First-principles data

## GaGe$_{2}$Si$_{4}$As (space group Pmm2), temperature: 300
DFT-r2SCAN results
lattice thermal conductivity in its best direction at 300 K by the Boltzmann equation in r2SCAN: 58.76 W/(m K)
mean lattice thermal conductivity with one isotope of each element at 300 K by the Boltzmann equation in r2SCAN: 54.28 W/(m K)
share of the heat-carrying phonons' scattering that is by four-phonon collisions at 300 K by the Boltzmann equation in r2SCAN: 6.8 %
free path beyond which half of the heat is carried at 300 K by the Boltzmann equation in r2SCAN: 306.3 nm
lattice thermal conductivity along a at 300 K by the Boltzmann equation in r2SCAN: 58.76 W/(m K)
lattice thermal conductivity along b at 300 K by the Boltzmann equation in r2SCAN: 51.40 W/(m K)